First-principles data

## pyrite-type GeN₂
hybrid DFT (HSE06) results
calculated band gap: 3.88 eV

## NiFe₂Se₄, (001) surface slab, ~10 Å thick, outermost Se replaced by Te
DFT-PBEsol results
calculated band gap: 0.00 eV